Fe2Ni3Pd3 (Pmmm) by DFT-r2SCAN (remark: metallic, and in good metals electrons carry most of the heat) → bulk over shear modulus 2.36, longitudinal sound speed 5.54 km/s, transverse sound speed 2.88 km/s, mean sound speed 3.22 km/s, Debye temperature 411 K, minimum lattice thermal conductivity 1.2 W/(m K)